Simulation summary

BaLaAuS3 in Pnma / r2SCAN+rVV10 / calculated energy band gap 1.71 eV
YBiCu2O2S2 in P4mm / r2SCAN / electric field gradient V_zz at Cu -0.91 ×10²¹ V/m² / η_Q(Cu) 0.97 / Cu quadrupolar coupling constant C_Q (absolute value) 4.82 MHz / highest-frequency Cu NQR line 2.76 MHz / electric field gradient V_zz at O -4.37 ×10²¹ V/m² / η_Q(O) 0.54
CrPd5Ag2 in I4/mmm / r2SCAN / N_3d(E_F) of Cr in states/(eV·Cr atom) 1.26 / N_4d(E_F) of Pd in states/(eV·Pd atom) 0.83 / N_4d(E_F) of Ag in states/(eV·Ag atom) 0.060
RhPt2Ge4 in R-3m / r2SCAN / 4p-projected electron count per Ge site in the occupied bands 2.5 / band center ε_4p − E_F of occupied Ge states -4.18 eV
InSe in Pnnm / r2SCAN+rVV10 / average volume of indium atoms by Bader partitioning 22.3 Å³ / average volume of selenium atoms by Bader partitioning 30.2 Å³
Y2Ni2Zn15 in R-3m / r2SCAN / average volume of yttrium atoms by Bader partitioning 16.2 Å³ / average volume of nickel atoms by Bader partitioning 14.4 Å³ / average volume of zinc atoms by Bader partitioning 14.9 Å³
Sr2Ir5Ga4 in Fmmm / r2SCAN / elastic stiffness C11 231 GPa / elastic stiffness C12 70.2 GPa / elastic stiffness C13 119 GPa / elastic stiffness C22 163 GPa / elastic stiffness C23 98.7 GPa / elastic stiffness C33 206 GPa
Y4Au3In in P4/mmm / r2SCAN / atomic volume 24.0 Å³/atom
LaCu4 in I-4m2 / r2SCAN / N_5d(E_F) of La in states/(eV·La atom) 0.97 / N_4f(E_F) of La in states/(eV·La atom) 0.086 / N_3d(E_F) of Cu in states/(eV·Cu atom) 0.086
MgAl2Se4 in I-4 / r2SCAN+rVV10 / modulus of elasticity in shear 21.5 GPa / modulus of elasticity 54.7 GPa / Poisson's ratio 0.27 / calculated density 3.72 g/cc / bulk modulus B 40.4 GPa / universal elastic anisotropy index 1.3
Sr2BiNbO6 in P4mm / r2SCAN / valence-band separation E_v1 − E_v2 1.92 eV
Rh4CuGa3 in Pmmm / r2SCAN / 4d-projected electron count per Rh site in the occupied bands 8.4 / band center ε_4d − E_F of occupied Rh states -2.65 eV / 3d-projected electron count per Cu site in the occupied bands 9.7 / band center ε_3d − E_F of occupied Cu states -2.40 eV / 4s-projected electron count per Ga site in the occupied bands 1.0 / band center ε_4s − E_F of occupied Ga states -7.72 eV
Mg2FeRh4Sn in P4/mmm / r2SCAN / 3d-projected electron count per Fe site in the occupied bands 6.3 / band center ε_3d − E_F of occupied Fe states -3.91 eV / 4d-projected electron count per Rh site in the occupied bands 8.6 / band center ε_4d − E_F of occupied Rh states -2.49 eV / 5s-projected electron count per Sn site in the occupied bands 1.4 / band center ε_5s − E_F of occupied Sn states -8.60 eV
BaNp(PO4)2 in C2/c / r2SCAN shifted to the HSE06 gap / principal refractive index at 589 nm (axis close to the bc-plane normal) 1.77 / n(589 nm) at 5° from c 1.80 / refractive index along the b axis at 589 nm 1.81
MnAl2Te4 in I-4 / r2SCAN+rVV10 / VB1–VB2 splitting in the spin channel of the VBM 0.04 eV
YCuZnAs2 in P3m1 / r2SCAN / 4d-projected electron count per Y site in the occupied bands 2.1 / 3d-projected electron count per Cu site in the occupied bands 9.8 / occupied Cu 3d band centre relative to the VBM -3.19 eV / 3d-projected electron count per Zn site in the occupied bands 10 / occupied Zn 3d band centre relative to the VBM -8.19 eV / 4s-projected electron count per As site in the occupied bands 1.6